First-principles data

a free-standing (010) film of 6 cation layers cut from monoclinic (P21/c) ZrO2 (with 2 HCl taken up on each face per 27 Å² cell) was studied in PBEsol on r2SCAN+rVV10 geometries (remark: not checked against measurements; sensitive to the arrangement of H), where its magnitude of the vacuum-level step across the film equals 0.00 eV.
Within r2SCAN+rVV10, a substrate-free film with 6 layers of cations cut parallel to (001) from a theta-phase Al₂O₃ crystal (C2/m) (orientation referred to a 11.8 Å × 2.9 Å × 5.6 Å cell, 2×1 periodic cell, after adsorption of 5 H₂O per 34 Å² on each face) (remark: not checked against measurements; some molecules are loosely bound and turn easily; sensitive to the arrangement of H) is found to have a magnitude of the vacuum-level step across the film of 0.01 eV and a Δ(E_vac − E_VBM) relative to the bare film (bulk VBM, mean of the two faces) of -1.72 eV.
a free-standing (112) film of 6 cation layers cut from anatase (I41/amd) TiO2 (with 2 H2O taken up on each face per 29 Å² cell) was studied in r2SCAN on r2SCAN+rVV10 geometries (remark: not checked against measurements; sensitive to the arrangement of H), where its magnitude of the vacuum-level step across the film equals 0.01 eV.
Within PBEsol on r2SCAN+rVV10 geometries, a slab model of the tetragonal Hf₀.₅Zr₀.₅O₂ (110) surface (P42/nmc, free-standing, 6 cation layers) (1 HCl adsorbed on each side of the slab per 26 Å² cell, Hf and Zr on alternating planes, indexed to a 3.6 × 3.6 × 5.2 Å bulk cell) (remark: not checked against measurements; it may have no barrier to the lower form; sensitive to the arrangement of H; only metastable) is found to have a magnitude of the vacuum-level step across the film of 0.01 eV.
an unsupported (100) nanosheet comprising 6 cationic layers of m-HfO₂ (P21/c) (H₂O coverage of 2 per 27 Å² on each side) was studied in PBEsol on r2SCAN+rVV10 geometries (remark: not checked against measurements; sensitive to the arrangement of H), where its magnitude of the vacuum-level step across the film equals 0.00 eV.
a (112̄0) slab in vacuum with 10 cation layers cleaved from bulk wurtzite AlN (space group P6_3mc) (H₂O coverage of 4 per 27 Å² on each side) was studied in PBEsol on r2SCAN+rVV10 geometries (remark: not checked against measurements; some molecules are loosely bound and turn easily; sensitive to the arrangement of H), where its magnitude of the vacuum-level step across the film equals 0.00 eV.
an unsupported slab model of β-Ga₂O₃(2̄01) built from 6 cation layers of the C2/m crystal (orientation referred to a 12.2 Å × 3.0 Å × 5.8 Å cell, 2×1 periodic cell, after adsorption of 6 H₂O per 45 Å² on each face) was studied in r2SCAN on r2SCAN+rVV10 geometries (remark: not checked against measurements; some molecules are loosely bound and turn easily; sensitive to the arrangement of H), where its magnitude of the vacuum-level step across the film equals 0.01 eV.
Within r2SCAN+rVV10, a (112̄0) slab in vacuum with 10 cation layers cleaved from bulk wurtzite GaN (space group P6_3mc) (H₂O coverage of 4 per 29 Å² on each side) (remark: not checked against measurements; some molecules are loosely bound and turn easily; sensitive to the arrangement of H) is found to have a magnitude of the vacuum-level step across the film of 0.01 eV and a Δ(E_vac − E_VBM) relative to the bare film (bulk VBM, mean of the two faces) of -0.62 eV.